Calculated properties

Q: What does r2SCAN+rVV10 give for the reaction P-O + H2S → P-SH + H-O of one molecule with one P-O bond in PSG with a 1:8 P:Si atomic ratio (modeled as Si32P4O74) (at one 1.56 Å bond picked as typical, with the attacked P bonded to 4 O, and the leaving O to 1 P and 1 Si at an angle of 153° to the bond, at the transition state) (remark: the glass is a bond-switching model; other bonds change too; the highest of 2 saddles; a higher saddle may lie on the way)?
A: The Bader effective charge of the P being attacked is 3.37 e, the Bader charge of the leaving oxygen is -1.53 e, the net Bader charge on the reacting molecule's S is -0.38 e and the transferred-H Bader charge is 0.66 e.

Q: What does r2SCAN+rVV10 give for the reaction P-O + CH3OH → P-OCH3 + H-O of one molecule with one P-O bond in B/P co-doped amorphous silica (3 B and 2 P per 14 Si, Si28B6P4O75 supercell) (at one 1.57 Å bond picked for a low product, with the attacked P bonded to 4 O, and the leaving O to 1 P and 1 Si at an angle of 151° to the bond, with the molecule beside it, before it reacts) (remark: the glass is a bond-switching model)?
A: The Bader effective charge of the P being attacked is 3.79 e, the Bader charge of the leaving oxygen is -1.60 e, the net Bader charge on the reacting molecule's O is -1.21 e and the transferred-H Bader charge is 0.66 e.